Computed values

compound	case	method	remark	nuclear quadrupole coupling constant C_Q of ⁶⁷Zn [MHz]
low-density a-InGaZnO4 model with ρ = 5.24 g·cm⁻³	Zn atom (bonded to 3 O; to 4 O without the defect; 3.74 Å from the defect) at an O vacancy holding one H (charge +1; as H on metal; the missing O was bonded to 2 In, 1 Ga and 1 Zn; nearest metals Ga at 1.8 Å, Zn at 2.0 Å, In at 2.5 Å, In at 3.1 Å and In at 3.7 Å)	HSE06 on r2SCAN geometries	such values missed their lab check; a learned potential made the glass	54.7